1. Cl-transfer step from adsorbed SiHCl2 to the Ru(0001) surface, SiHCl2* → SiHCl* + Cl*: RPBE//rev-vdW-DF2 (remark: the barrier may be far too high, as the path may not begin at the reactant's lowest pose) Ea from the adsorbed reactant 0.75 eV
2. H-transfer step from adsorbed CHCCH to the Mo(111) surface, CHCCH* → CHCC* + H*: rev-vdW-DF2 (remark: this method missed its lab check) Ea from the adsorbed reactant 0.67 eV
3. the reaction CH2NH* → CH2N* + H* on Rh(111): r2SCAN+rVV10//rev-vdW-DF2 (remark: the same calculation in rev-vdW-DF2 missed its lab check; the slab's lower magnetic state isn't used) Ea from the adsorbed reactant 1.00 eV, transition-state energy referenced to the vapor-phase reactant -0.95 eV